crystal & system & method & remark & result \\
\hline
orthorhombic antipolar HfO₂ (space group No. 61, Pbca) containing barium on 3.12% of its cation sites and charge-balancing oxygen vacancies on 1.56% of its O sites & clamped to the polar phase's (001) plane at -3% biaxial strain, in its own lowest orientation, one quasi-random Hf31BaO63 cell & r2SCAN+rVV10 & not checked against measurements & energy relative to the polar Pca21 film -93.0 meV per formula unit \\
an O vacancy near the interface of amorphous Al2O3 on amorphous InGaZnO4 & 0.2 Å into the amorphous InGaZnO4 from interface 1, total charge 0, reaction: the O vacancy + H2 → 2 H on its cations & HISS & one path at one site in one model; not checked against measurements & energy of the initial state relative to the neutral site alone and H2 in the gas 0.39 eV; energy of the final state relative to the neutral site alone and H2 in the gas 0.78 eV \\